DFT-r2SCAN run on Rh₂Sb (Pnma), element: Sb finished: range of ¹²¹Sb isomer shifts across sites = 0.00 mm/s, quadrupole coupling eQV_zz of ¹²¹Sb = 4.61 mm/s